B1 TaC (001), 6.7 Å slab; PBE; surface energy 1.55 J/m2 [experimental value: TaC (phase not stated): mean surface energy 1.29 J/m² (1373 K)]
cubic intermetallic LiRuGa2 [Fm-3m]; optB88-vdW (remark: doubtful: it includes the strain energy of another functional's geometry); formation energy -0.31 eV/atom